Calculated properties

HSE06 hybrid DFT gives Ag on As's site in monoclinic As2Se3 (P21/c) (on the 4e site with 3 Se neighbours at a mean 2.42 Å, with the pure elements as reservoirs) (remark: not checked against measurements) a defect formation energy at mid-gap of 0.97 eV, a lowest-formation-energy charge state at midgap of 0.00 e, a charge-state +2 formation energy (EF at the VB maximum) of -0.15 eV, a charge-state 0 formation energy (EF at the VB maximum) of 0.97 eV and a charge-state -2 formation energy (EF at the VB maximum) of 3.53 eV.
r²SCAN with HSE06 band edges gives the point defect Sc(Al) in luzonite-type Ga3AlAs4 (ordered structure, atoms exchanged with the bulk elements) (remark: not checked against measurements) a defect formation energy at mid-gap of -0.30 eV and a lowest-formation-energy charge state at midgap of 0.00 e.
HSE06 hybrid DFT predicts that the point defect P(Pb) in galena (lead sulfide) (Δμi = 0 for all elements, relative to the elemental phases) (remark: not checked against measurements) has a defect formation energy at mid-gap of 1.58 eV, a lowest-formation-energy charge state at midgap of 1 e and a charge-state +1 formation energy (EF at the VB maximum) of 1.18 eV.
rev-vdW-DF2 with HSE06 band edges gives Na on Al's site in InAl3As4 (P-43m) (an ordered alloy, with the pure elements as reservoirs) (remark: not checked against measurements) a defect formation energy at mid-gap of 2.10 eV and a lowest-formation-energy charge state at midgap of -2 e.
rev-vdW-DF2 with HSE06 band edges gives the point defect Pt(i) in MgZn7Se8 (F-43m) (ordered structure, atoms exchanged with the bulk elements) (remark: a lower state may be missing; not checked against measurements) a defect formation energy at mid-gap of 2.19 eV and a lowest-formation-energy charge state at midgap of 0.00 e.
r²SCAN with HSE06 band edges predicts that the point defect Ir(B) in cubic boron arsenide (F-43m) (Δμi = 0 for all elements, relative to the elemental phases) (remark: not checked against measurements) has a defect formation energy at mid-gap of 3.03 eV and a lowest-formation-energy charge state at midgap of 0.00 e.
HSE06 hybrid DFT gives the point defect Be(Ge) in Ge4Se3S (P-1) (ordered alloy, 2i site coordinated by 1 S and 2 Se, average bond length 2.53 Å, elemental reservoirs) (remark: a lower state may be missing; not checked against measurements) a defect formation energy at mid-gap of -0.74 eV, a lowest-formation-energy charge state at midgap of 0.00 e and a charge-state 0 formation energy (EF at the VB maximum) of -0.74 eV.
HSE06 hybrid DFT gives the point defect C(Al) in Ga7AlAs8 (F-43m) (ordered structure, atoms exchanged with the bulk elements) (remark: not checked against measurements) a defect formation energy at mid-gap of 5.23 eV, a lowest-formation-energy charge state at midgap of 1 e, a charge-state +1 formation energy (EF at the VB maximum) of 4.49 eV, a charge-state 0 formation energy (EF at the VB maximum) of 5.67 eV and a charge-state -1 formation energy (EF at the VB maximum) of 6.96 eV.
r²SCAN with HSE06 band edges predicts that the point defect Au(i) in cubic ceria (Δμi = 0 for all elements, relative to the elemental phases) (remark: a lower state may be missing; not checked against measurements) has a defect formation energy at mid-gap of 4.54 eV and a lowest-formation-energy charge state at midgap of 1 e.
HSE06 hybrid DFT gives the point defect Cd(Zn) in cubic zinc selenide (Δμi = 0 for all elements, relative to the elemental phases) (remark: not checked against measurements) a defect formation energy at mid-gap of 0.44 eV, a lowest-formation-energy charge state at midgap of 0.00 e and a charge-state 0 formation energy (EF at the VB maximum) of 0.44 eV.
rev-vdW-DF2 with HSE06 band edges predicts that the point defect Au(Al) in Al7BN8 (Cm) (ordered alloy, Wyckoff 4b, NN: 4 N, d_avg = 1.90 Å, Δμi = 0 vs. pure elements) (remark: not converged with the cell's size; not checked against measurements) has a defect formation energy at mid-gap of 6.95 eV and a lowest-formation-energy charge state at midgap of -2 e.
HSE06 hybrid DFT gives the point defect Re(In) in In3AlAs4 (P-43m) (ordered structure, atoms exchanged with the bulk elements) (remark: a hybrid suits this metal reservoir poorly; not checked against measurements) a defect formation energy at mid-gap of 3.11 eV, a lowest-formation-energy charge state at midgap of 1 e, a charge-state +2 formation energy (EF at the VB maximum) of 2.47 eV, a charge-state +1 formation energy (EF at the VB maximum) of 2.59 eV and a charge-state 0 formation energy (EF at the VB maximum) of 3.13 eV.